First-principles data

Task: estimate the ωB97M-V//ωB97X-D3(BJ) result for gaseous Co(OAc)3 (name: tris(acetato)cobalt).
Answer: spin degeneracy of the electronic ground state 1

Task: estimate the ωB97M-V//ωB97X-D3(BJ) result for gaseous Ni(EtCp)(SiH3).
Answer: ground-state spin degeneracy 2S+1 3

Task: estimate the ωB97M-V//ωB97X-D3(BJ) result for gaseous CoCl2(CO)3.
Answer: ground-state spin degeneracy 2S+1 2

Task: estimate the ωB97M-V//ωB97X-D3(BJ) result for gaseous Cr(CO)4(NCMe)⁻ (rearranged, anion of: (acetonitrile)tetracarbonylchromium).
Answer: spin degeneracy of the electronic ground state 2

Q: What does ωB97M-V//ωB97X-D3(BJ) give for gaseous Ru(NH2NH)(OH)F4 (remark: spin-contaminated)?
A: The ground-state spin degeneracy 2S+1 is 3.

Q: What does ωB97M-V//ωB97X-D3(BJ) give for gaseous Ir(PH2)F5 (remark: spin-contaminated; a ground state's spin is unsure; a species has a lower, rearranged form)?
A: The ground-state spin degeneracy 2S+1 is 2.

Q: What does ωB97M-V//ωB97X-D3(BJ) give for gaseous Cu(HCOO)(dmap) (dmap: 1-dimethylamino-2-propoxide)?
A: The ground-state spin degeneracy 2S+1 is 2.